When Al2Ga2N3As (Pm) is calculated with PET-OMAD-S (machine-learned potential), the volume per atom is 13.3 Å^3/atom. When ordered Ta1.5Nb0.5O5 (Pmm2) (ε_biax = +0.5% in the (001) plane) is calculated with PET-MAD-S 1.6 (machine-learned potential), the volume per atom is 12.5 Å^3/atom. We ran r²SCAN+D3(BJ) on InB2N2Sb (P3m1) (at 1.5 gigapascals) and found that its volume per atom is 11.9 Å^3/atom. When AlGaInLuO6 (Cm) (uniaxial strain ε = +2.4% along [010]) is calculated with PET-OMAD-S (machine-learned potential), the volume per atom is 11.5 Å^3/atom. When GeSiO4 (Cmmm) (+0.8% biaxial strain in the (001) plane) is calculated with rigid-ion Morse (force field), the volume per atom is 9.0 Å^3/atom. When Mo2Nb2S5Se3 (P3m1) (ε_biax = +0.8% in the (0001) plane) is calculated with r²SCAN+D3(BJ), the volume per atom is 19.8 Å^3/atom. We ran PET-OMat-S (machine-learned potential) on OsCo4N4 (P-43m) and found that its volume per atom is 10.2 Å^3/atom. When Mg4SSeTe2 (P3m1) is calculated with DFT-PBEsol, the volume per atom is 28.6 Å^3/atom. We ran DFT-PBE on ordered InP0.5Sb0.5 (P-4m2) and found that its volume per atom is 30.9 Å^3/atom. We ran DFT-PBEsol on Mn2SSe (R-3m) (+3.6% biaxial strain in the (11-20) plane) (remark: not the ground state) and found that its volume per atom is 17.1 Å^3/atom. When Zn3CdS2Te2 (Cmm2) (ε_biax = -1% in the (010) plane) is calculated with PBE+D3, the volume per atom is 25.5 Å^3/atom. We ran PET-MAD-S 1.6 (machine-learned potential) on calcium fluoride hydride (CaHF) (F-43m) and found that its volume per atom is 13.3 Å^3/atom. When ordered PbS0.5Se0.5 (P4/nmm) is calculated with DFT (LDA), the volume per atom is 26.4 Å^3/atom. When AlNi6Co (P4/mmm) is calculated with EAM (force field), the volume per atom is 11.5 Å^3/atom. We ran DFT (LDA) on HfW2TiSi4 (Pmm2) (ε_biax = +1.2% in the (001) plane) and found that its volume per atom is 15.2 Å^3/atom. When CsNaGe2Br6 (Pm) is calculated with DFT-PBEsol, the volume per atom is 33.3 Å^3/atom. When BeIn2P2S (P-6m2) is calculated with PET-MAD-S 1.6+D3(BJ) (machine-learned potential), the volume per atom is 22.4 Å^3/atom. When TeSe3 (Cmmm) is calculated with MACE-MPA-0 (machine-learned potential), the volume per atom is 25.6 Å^3/atom. When Ni2PdCoFe4 (Amm2) (ε_biax = +4.5% in the (001) plane) is calculated with DFT-PBEsol, the volume per atom is 12.1 Å^3/atom. When ZrSi2N4 (P2_1/m) is calculated with optB88-vdW, the volume per atom is 12.6 Å^3/atom. When MnCoNi2 (Pmmm) is calculated with DFT-PBE, the volume per atom is 11.2 Å^3/atom. We ran PBE+D3(BJ) on MoNbSe3Te (P3m1) (ε_biax = +1.6% in the (0001) plane) and found that its volume per atom is 22.0 Å^3/atom. When GaAl2BAs4 (P3m1) is calculated with DFT-PBE, the volume per atom is 21.2 Å^3/atom. We ran GFN1-xTB (tight binding) on GeSi2N4 (Cc) (ε_biax = -0.5% in the (010) plane) and found that its volume per atom is 10.8 Å^3/atom. We ran DFT-PBE on RuCoIr2Si8 (P2/m) (+3% uniaxial strain along [010]) and found that its volume per atom is 14.9 Å^3/atom. When ZnCdMg6O8 (P4/mmm) (ε_biax = -0.75% in the (001) plane) is calculated with DFT-PBE, the volume per atom is 10.2 Å^3/atom. When Ni2CoGe6 (P-3m1) is calculated with DFT-PBE, the volume per atom is 15.6 Å^3/atom. When ordered Ga0.5Al0.5P (P3m1) (uniaxial strain ε = +1% along [0001]) is calculated with PBE+D3(BJ), the volume per atom is 20.4 Å^3/atom. When In3As2Sb (I-4m2) is calculated with PET-OMAD-S (machine-learned potential), the volume per atom is 30.3 Å^3/atom. When InGaNAs (P3m1) is calculated with DFT-PBEsol, the volume per atom is 18.9 Å^3/atom. When GdNa5O4 (Pmmn) is calculated with PBE+U, the volume per atom is 16.9 Å^3/atom. When BiAgPCl (Pmn2_1) is calculated with PBE+D3(BJ), the volume per atom is 23.2 Å^3/atom.